[r2SCAN meta-GGA] SrMg2Ag2In (P-3m1) (remark: metallic, and in good metals electrons carry most of the heat): bulk/shear modulus ratio = 2.06, longitudinal speed of sound = 3.57 km/s, sound velocity v_T (shear mode) = 1.93 km/s, Debye-averaged speed of sound = 2.16 km/s, θ_D = 222 K, κ_min = 0.49 W/(m K)
[r²SCAN+rVV10] Bi3La10Te3 (P-62m) (remark: metallic, and in good metals electrons carry most of the heat): bulk/shear modulus ratio = 1.94, longitudinal speed of sound = 3.56 km/s, sound velocity v_T (shear mode) = 1.97 km/s, Debye-averaged speed of sound = 2.19 km/s, θ_D = 204 K, κ_min = 0.41 W/(m K)